Calculations on As on O's site in wurtzite ZnO (P63mc) (charge -1, no free-carrier scattering, 1e20 defects/cm³) with HSE06 (partly with r2SCAN force constants) + T-matrix and Boltzmann transport (remark: the same calculation in r2SCAN missed its lab check on dopants that give free carriers; the longest shear waves are probably too slow) yield an average defect scattering rate of 0.5 THz phonons from mass contrast alone of 0.0088 ns⁻¹ and an average defect scattering rate of 1 THz phonons from mass contrast alone of 0.14 ns⁻¹.
Calculations on interstitial O in amorphous In-Ga-Zn oxide (In:Ga:Zn = 1:3:2) (at a site where it rests at charge 0 as a peroxide ion, with O bonded to Zn at 1.98 Å, Zn at 2.07 Å, and O bonded to Ga at 1.85 Å, Ga at 2.13 Å) with DD-PBE0 (remark: a learned potential made the glass; not checked against measurements, and a related check on crystals missed; one site in one model; includes a lasting rearrangement of the glass) yield a (0/-2) charge transition level below the CBM of 1.63 eV and a (0/-2) charge transition level above the VBM of 2.44 eV.
With CCSD(T)//ωB97X-D3(BJ), we obtain for the gas-phase dissociative ionization e⁻ + AlMe(nBu) → AlMe⁺ + nBu + 2 e⁻ (remark: not checked against measurements) a thermochemical onset at 0 K of 9.49 eV.
Calculations on the reaction MoF6 → MoF5* + F* at a full inhibitor layer of acetic acid (bound by AcOH + NH2* → C2H3O2* + NH3; 4.3 per nm²), less one molecule per cell, on amorphous Si3N4 with 4.3 NH2 and 4.3 NH per nm² (1.16 nm² cell) with HSE06-D3(BJ)//r2SCAN+rVV10 (remark: not checked against measurements; its edge-sharing tetrahedra may be unusually reactive; one patch of a glass that a learned potential made; the slab has a lower form) yield an E_TS relative to the separated reactants of -0.19 eV, an E_TS − E_IS, with the adsorbed state as initial state (IS) of 0.50 eV, a shift of the transition-state energy by the inhibitor, inhibited less uninhibited surface, each at its best site of 0.37 eV and a reaction energy from the separated reactants to the adsorbed products of -1.18 eV.
Calculations on the reaction C5H15N2Si* + H* → CH4 + C4H12N2Si* at a full inhibitor layer of tris(dimethylamino)(methyl)silane (bound by SiMe(NMe2)3 + H* → SiC5H15N2* + C2H7N; 1.8 per nm²) on amorphous Al2O3 with 7.2×10¹⁴ OH/cm² (1.11 nm² supercell) with transition-state theory on r2SCAN+rVV10 (remark: this method missed its lab check on layers' densities and losses; one patch of a glass that a learned potential made; the slab has a lower form; with estimated vibrations) yield a log10 of the forward pre-exponential factor (in s⁻¹) at 250 °C of 14.0 and a 250 °C rate constant in the forward direction, as log10(k/s⁻¹) of -1.1.
With CCSD(T)//ωB97X-D3(BJ), we obtain for the gas-phase ion-pair formation e⁻ + C2Cl4 → CCl2CCl⁺ + Cl⁻ + e⁻ (parent molecule: tetrachloroethylene) (remark: not checked against measurements) a thermochemical onset at 0 K of 9.10 eV.
With PBE0-D3(BJ)//ωB97X-D3(BJ), we obtain for the gas-phase dissociation InBr3(OMe2) → InBr3 + Me2O (remark: not checked against measurements) a BDE(0 K) of 0.89 eV.
Calculations on the gold–indium complex (Au_Si–In_Si) in elemental silicon (overall spin moment 1 μB when the defect charge is +1, 2 μB when it is 0) with hybrid DFT (HSE06) (remark: the spin is unsure) yield a (+1/0) charge transition level above the VBM of 0.20 eV and a (+1/0) charge transition level below the CBM of 0.94 eV.
Calculations on the reaction CH3O3S* → CH3O2S* + O* at a full inhibitor layer of methanesulfonic acid (bound by MeSO3H → CH3SO3* + ½ H2; 5.4 per nm²) on bare Cu(111) surface (1.48 nm² supercell) with rev-vdW-DF2//r2SCAN+rVV10 (remark: r2SCAN+rVV10 missed its lab check on layers' densities and losses; other bonds change too) yield a highest barrier measured from an on-path minimum of 1.58 eV.
With DFT-LDA, we obtain for perovskite LaScO3 ((110) film at +2% biaxial strain, space group Pnma, pseudocubic axes a ≤ b) (remark: the same calculation in PBEsol on the r2SCAN+rVV10 structure missed its lab check) an a-axis high-frequency permittivity ε_∞ of 5.13, an optical dielectric constant along the b axis of 5.13 and a clamped-ion dielectric constant in the c direction of 4.98.
With DFT (r2SCAN), we obtain for V_OH defect (one H inside an O vacancy) in a-In-Ga-Zn-O with In:Ga:Zn = 5:1:6 (remark: a learned potential made the glass; not checked against measurements; in r2SCAN it would probably ionise first at some sites) a σ over sites of the lowest single-hop barrier for metal-bonded H to hydroxyl, charge +1 of 0.30 eV and a standard deviation among sites of the lowest barrier to a single H jump between cations, q = +1 of 0.42 eV.
Calculations on an O atom (bonded to 3 Ga; 2.44 Å from the defect) at interstitial H (charge -1; as a hydroxyl; nearest metals Ga at 2.5 Å, Ga at 2.6 Å, Ga at 2.6 Å, Ga at 2.7 Å and Ga at 3.0 Å) in non-crystalline Ga2O3 with DFT (r2SCAN) (remark: such values missed their lab check; a learned potential made the glass; metals trap two of the electrons, and in HSE06 such forms are almost never as stable as charge +1) yield a nuclear quadrupole coupling constant C_Q of ¹⁷O of 4.80 MHz and an electric field gradient asymmetry parameter of 0.87.
Calculations on a Ga atom (bonded to 4 O and 1 H; to 4 O without the defect; 1.74 Å from the defect) at an O vacancy holding one H (charge -1; as H on metal; the missing O was bonded to 2 Ga and 1 Zn; nearest metals Ga at 1.9 Å, Zn at 2.1 Å, Ga at 2.7 Å, Ga at 3.1 Å and Zn at 3.4 Å) in non-crystalline InGaZnO4 with LAK on r2SCAN geometries (remark: such values missed their lab check; a learned potential made the glass; it may ionize in a larger cell; metals trap two of the electrons, and in HSE06 such forms are almost never as stable as charge +1) yield a ⁷¹Ga QCC (C_Q) of 17.0 MHz.
Calculations on gaseous W(CO)3⁺ (doublet, cation of: tricarbonyltungsten) with PBE0-D3(BJ)//ωB97X-D3(BJ) yield an E_el(quartet) − E_el(doublet) of 0.34 eV.
Calculations on substitutional F on the O site in amorphous Ga-Zn-O (Ga:Zn = 1:2) (n-type limit (E_F at the CBM), ½F2 and ½O2 reservoirs, O site with pre-defect bonds to Zn of 1.95, 1.97, 2.00 and 2.02 Å) with DFT (r2SCAN) (remark: a learned potential made the glass; not checked against measurements; one site in one model) yield a formation energy in charge state +1 of -0.90 eV.
With optB88-vdW//rev-vdW-DF2, we obtain for the reaction Al(CH3CH(CH2)CH3)(iPr-amd)* → Al(iPr-amd)* + CH3CH(CH2)CH3* on Al-terminated θ-CuAl2(001) (iPr-amd: N,N'-diisopropylacetamidinate) (remark: this method puts whole depositions too far uphill) a reaction energy at infinite separation of the adsorbed species of 0.47 eV.